Calculated properties

r2SCAN run on Pb2MgNpO8 (Cmmm) finished: m*_DOS (electrons) = 3.2 mₑ, conduction band effective density of states Nc at 300 K = 1.5e+20 cm⁻³, energy of the next same-spin conduction band above the lowest conduction band = 0.01 eV, density of states effective mass of holes = 26 mₑ, effective density of states for holes at T = 300 K = 3.4e+21 cm⁻³, energy separation to the next valence band of the same spin = 0.50 eV
r2SCAN run on Sc2Rh5AlB2 (P4/mbm) finished: abs(CQ) for Al = 4.82 MHz, highest Al NQR frequency = 1.45 MHz, principal EFG component Vzz at the B site = -0.27 ×10²¹ V/m², quadrupole asymmetry parameter for boron = 0.78, abs(CQ) for B = 0.266 MHz, highest B NQR frequency = 0.146 MHz
r2SCAN run on Y3Mg2Sb3O14 (R-3m) finished: stiffness coefficient c11 = 306 GPa, stiffness coefficient c12 = 101 GPa, stiffness coefficient c13 = 110 GPa, stiffness coefficient c33 = 308 GPa, stiffness coefficient c44 = 110 GPa, stiffness coefficient c14 = -6.8 GPa
r2SCAN run on EuOsIrSi2 (I-4m2) finished: plasma energy = 3.77 eV, square root of the mean-square Fermi velocity = 3.87 ×10⁵ m/s, ρ·λ = 14.8 ×10⁻¹⁶ Ω m², min. plasma freq. = 3.33 eV, Drude plasma energy (maximum over directions) = 4.51 eV, figure of merit ρλ along the optimal transport axis = 10.6 ×10⁻¹⁶ Ω m²
r2SCAN run on Li4RhNbO6 (C2) finished: per-atom electron population of the occupied Rh(4d) states = 7.3, mean energy of the filled rhodium 4d states measured from the valence band edge = -2.41 eV, per-atom electron population of the occupied Nb(4d) states = 2.6, mean energy of the filled niobium 4d states measured from the valence band edge = -5.02 eV, per-atom electron population of the occupied O(2p) states = 5.0, mean energy of the filled oxygen 2p states measured from the valence band edge = -3.56 eV
r2SCAN+U+rVV10 shifted to the HSE06 gap run on TlSnVCl6 (P312) finished: refractive index perpendicular to the c axis at 589 nm = 1.38, refractive index at 589 nm for light polarized along c = 1.98
HSE06 run on KSr3IrO6 (R-3c) finished: magnitude of the largest Ir magnetic moment within atomic spheres = 0.93 μB
r2SCAN run on ZrPd2Al5 (I4/mmm) finished: g(EF) = 0.18 per eV per atom
r2SCAN run on Zr2ZnB2 (Cmmm) finished: (ρλ)_max (worst transport axis) = 26.4 ×10⁻¹⁶ Ω m²
r2SCAN+rVV10 shifted to the HSE06 gap run on Ag2Cu2Cl5 (P2_1/m) finished: refractive index at 589 nm at 13° to the c axis = 1.88, n(589 nm) at 17° from the a axis = 2.34, index of refraction at 14° to the b-axis for a wavelength of 589 nm = 3.11
r2SCAN shifted to the HSE06 gap run on MnAl2H5 (I4mm) finished: static index of refraction (electronic only) = 3.04, ε∞ = 9.22, index of refraction n for 589 nm light = 3.37, optical anisotropy Δn in the long-wavelength limit = 0.152, birefringence at 589 nm = 0.163, E_onset (direct absorption, α = 1/μm) = 2.38 eV
r2SCAN+rVV10 run on Y2GeBr2 (P-3m1) finished: energy above the hull (EAH) = 0.0 meV per atom, E_coh per atom = 4.84 eV per atom, density = 4.73 g/cm3
r2SCAN+rVV10 run on CsAgNpS3 (Cmcm) finished: average Bader volume of Cs = 36.1 Å^3, average Bader volume of Ag = 19.3 Å^3, average Bader volume of Np = 19.1 Å^3, average Bader volume of S = 29.3 Å^3
r2SCAN+rVV10 run on AlSi2Te6 (C2/c) finished: mean atomic volume = 33 Å3/atom
r2SCAN+U run on AgCoPuCl6 (P-31c) finished: per-atom electron population of the occupied Ag(4d) states = 9.9, mean energy of the filled silver 4d states measured from the valence band edge = -1.93 eV, per-atom electron population of the occupied Co(3d) states = 7.2, mean energy of the filled cobalt 3d states measured from the valence band edge = -3.99 eV, per-atom electron population of the occupied Pu(6d) states = 1.8, per-atom electron population of the occupied Pu(5f) states = 5.2
r2SCAN run on AgIn2Ga (Amm2) finished: incompressibility = 52 GPa